Crystal  Symmetry  System  Method  Remark  Result
TaZnGa2  P4/mmm  -  HSE06 hybrid DFT  doubtful: it includes the strain energy of another functional's geometry  formation energy from the elements -0.10 eV atom⁻¹
YZr2N3  P-3m1  -  r2SCAN meta-GGA  -  K_0 230 GPa
HfZrO4  #7  under biaxial strain of +0.5% in the (001) plane  r2SCAN meta-GGA  without LO-TO splitting  highest-frequency Γ mode without LO–TO splitting 727 cm^-1
Pt2Si  #139  [110]–[001] shear strain: +3.6%  DFT (PBEsol)  -  lowest optical phonon frequency at Γ (imaginary shown as negative) 136.4 cm^-1
VCr3B2  #42  uniaxial [001] strain of +1.6%  vdW-DF3-opt2  -  density of electronic states g(E) within roughly 0.2 eV on either side of the Fermi level 0.825 states/eV per atom; ΔE vs. the undeformed cell 3.198 meV atom⁻¹; uniaxial tensile stress (negative in compression) 6.752 GPa
LuSbO4  #14  -  DFT (PBEsol)  without LO-TO splitting  highest-frequency Γ mode without LO–TO splitting 727 cm^-1
SrCaS2  #166  -  DFT (PBEsol)  -  C13 37.52 GPa; C33 97.44 GPa; C44 46.12 GPa; Hill-averaged Poisson ratio 0.230; longitudinal wave speed c_L in a polycrystal 5.735 km/s; v_t (polycrystal) 3.395 km/s
BaMgAsBr  P4/nmm  -  PET-MAD-S 1.6 (machine-learned potential)  -  formation energy from the elements -1.61 eV atom⁻¹